Calculated properties

crystal & system & theory & remark & initial-state energy relative to the isolated neutral dangling bond and gas-phase HF [eV] & energy of the transition state with respect to the neutral dangling bond plus free HF [eV] & final-state energy, E$_{FS}$, with the bare neutral dangling bond and HF in the gas phase as the energy zero [eV] \\
\hline
Ge DB backed by three Ge atoms near the Ge(001)/GeO$_2$ interface & 1.5 Å into the Ge from interface 2, total charge 0, reaction: Ge• + HF → Ge-F + H & LC-ωPBE & one path at one site in one model; the released atom ends up bonded, not free; not checked against measurements & -0.17 & 1.76 & 0.88 \\